Q: What does r²SCAN+rVV10 give for the band of the bend of CH bonded to two C and Hf (mixed with the C-C stretch of CH bonded to two C and Hf; the 3rd highest in wavenumber of 7 such; 3 modes per cell) at the reacting site after the step O-H* + Hf(MeCp)2Me(OMe) → O-Hf(MeCp)Me(OMe)* + MeCpH on alpha-cristobalite SiO2 (101) surface carrying 4.9 × 10¹⁴ single silanols/cm² (supercell cross-section 1.6 nm²) (remark: such values missed their lab check in r2SCAN+rVV10; the product may have lower forms)?
A: The min. harmonic freq. in the band is 1059 cm-1, the max. harmonic freq. in the band is 1101 cm-1, the ν̃_harm (E ⊥ surface) is 1078 cm-1 and the harmonic wavenumber ν̃ probed by an in-plane electric field is 1073 cm-1.